Crystal & Space group & Case & Functional & Remark & ΔE$_{sub}$ [eV] \\
\hline
monoclinic Ba$_2$SrTi$_3$O$_9$ (barium strontium titanium oxide) & Cm, monoclinic & yttrium-on-barium substitution (Y$_\text{Ba}$), 1 in every 4 substituted & HSE06 & doubtful: it includes the strain energy of another functional's geometry & -0.24 \\